{"compound": "TiN(111), with a full layer of O in the places of the next N, and H on one O in three versus methylated amorphous SiO2 (a model of SiOCH), with 2.8 Si-CH3 and 1.4 OH per nm²", "system": "initial uptake of bis(ethylcyclopentadienyl)ruthenium after the inhibitor acetic acid (100 Pa; a layer with a one-molecule gap in each cell wherever it stays, which leaves SiOCH with none), precursor at 10 Pa", "method": "transition-state theory on r2SCAN+rVV10 (no better than guessing on published processes)", "remark": "this method missed its lab check on sticking probabilities; first steps on ideal surfaces, not a film's selectivity; one patch of a glass that a learned potential made; the slab may have a lower form; this approach missed its lab check on selectivity; uptake on SiOCH may be too high; uptake on oxidised TiN is rough", "decimal log of the ratio of uptake rates on oxidized TiN and on SiOCH at 250 °C": 4.3, "decimal log of the ratio of uptake rates on oxidized TiN and on SiOCH at 350 °C": 2.8}